DFT results

MS-B86bl gives tetragonal Y₃Pd₂ (P4/mbm) a DOS within ~0.4 eV of E_F of 0.967 states/eV per atom. optB88-vdW gives InGa2 (Fd-3m) (remark: doubtful) a DOS within ~0.4 eV of E_F of 0.469 states/eV per atom.